According to r2SCAN+rVV10, tetragonal Pd4Hg3Te2 (P-4m2) has a volume of 22.5 Å³/atom.

At the r²SCAN level, NbAuSn2 (P6/mmm) shows a volume of 23.3 Å³/atom.